Simulation summary

| crystal | case | functional | remark | result |
|---|---|---|---|---|
| hexagonal BN | N-site O (ON), at the measured lattice, charge +1, atom: B with 2 N at 1.41 Å and 1 O at 1.49 Å, 1.5 Å from the defect | r²SCAN ΔSCF | such values missed their lab check, which had only other elements | E_B(B 1s) − E_B(B 1s, perfect crystal) 2.54 eV; B 1s BE shift due to initial-state effects, relative to the perfect lattice 2.50 eV; final-state relaxation contribution to the B 1s BE shift from the perfect-lattice value 0.04 eV |
| clean RuAl(110) surface | B atom (bonded to 3 Cl) of intact adsorbed BCl3, adsorption density 1.00 nm⁻² | r²SCAN ΔSCF on r²SCAN+rVV10 geometries | not checked against measurements; at best metastable, as a reacted form is lower | B 1s BE shift from B with 3 bonded Cl neighbors in BCl₃ vapor (WF of the adsorbate-free surface added) -3.59 eV; initial-state B 1s CLS vs B bonded to 3 Cl in BCl₃(g), after adding Φ of the adsorbate-free surface 0.79 eV; B 1s binding-energy shift due to final-state effects, relative to boron bonded to 3 chlorine atoms in gaseous BCl₃, after adding the work function of the surface without adsorbates -4.38 eV |
| hydroxylated α-Al₂O₃ (0001) facet with bridge-bonded OH at a surface concentration of 15.3/nm² | B atom (bonded to 3 F, and to O of the surface) of intact adsorbed BF3, adsorption density 0.73 nm⁻² | PBEsol ΔSCF on r²SCAN+rVV10 geometries | not checked against measurements | E_B(B 1s) − E_B(B 1s of B bonded to 3 F in gas-phase BF₃) -4.07 eV |
| 2×1-reconstructed Si(100) slab with both atoms of every dimer singly H-terminated | B atom (bonded to 4 H, and to Si of the surface) of intact adsorbed BH3, adsorption density 0.85 nm⁻² | HSE06 ΔSCF on r²SCAN+rVV10 geometries | not checked against measurements | E_B(B 1s) − E_B(B 1s of B bonded to 3 H in gas-phase BH₃) -4.89 eV |